At the r²SCAN+rVV10 level, InBr3 in No. 12 shows an enthalpy of formation of -1.01 eV atom⁻¹. Experimentally, it has a formation enthalpy of -97.2 kcal/mol (298 K).